Calculated properties

1. Zr4RuCu intermetallic in Cmmm, +1% biaxial strain parallel to (100): PBEsol lowest ω_opt(Γ) (< 0 if imaginary) 88.42 1/cm
2. SiGe in P3m1: PBEsol lowest ω_opt(Γ) (< 0 if imaginary) 56.84 1/cm
3. manganese sulfide (MnS2) in R-3m, +2.4% biaxial strain parallel to (0001): rVV10 lowest ω_opt(Γ) (< 0 if imaginary) 240.0 1/cm
4. Nb4AsP3 in C2: PET-OMat-S (machine-learned potential) lowest ω_opt(Γ) (< 0 if imaginary) 144.2 1/cm
5. potassium lithium yttrium iodide (K2LiYI6) in Fm-3m: PBEsol lowest ω_opt(Γ) (< 0 if imaginary) -33.70 1/cm
6. magnesium cadmium mercury telluride (Mg2CdHgTe4) in P3m1, +1% biaxial strain parallel to (0001): PBEsol lowest ω_opt(Γ) (< 0 if imaginary) 21.24 1/cm
7. delta-NbNi3, -1.6% biaxial strain parallel to (010): PET-OMat-S (machine-learned potential) lowest ω_opt(Γ) (< 0 if imaginary) 140.5 1/cm
8. Mo2Ru4AgAl intermetallic in R-3m, uniaxial [0001] strain of -3.6%, laterally clamped: r²SCAN lowest ω_opt(Γ) (< 0 if imaginary) 125.3 1/cm
9. Al3PSb2 in I-4m2, -1% biaxial strain in the (110) plane: r²SCAN lowest ω_opt(Γ) (< 0 if imaginary) 66.37 1/cm, average κ_L at 300 K 32.30 W/m-K, phonon thermal conductivity perpendicular to the c-axis at 300 K 36.08 W/m-K, direction-averaged lattice contribution to the thermal conductivity at 300 K with every element isotopically pure 33.07 W/m-K
10. HfZr2Pt3Ga3 intermetallic in Amm2: PBEsol lowest ω_opt(Γ) (< 0 if imaginary) 92.92 1/cm
11. Ga2Se2Te in R-3m, +1% biaxial strain parallel to (0001): rVV10 lowest ω_opt(Γ) (< 0 if imaginary) -53.07 1/cm
12. BaSrS2O8 in R-3, at 15 GPa: PBEsol0+SOC lowest ω_opt(Γ) (< 0 if imaginary) -68.97 1/cm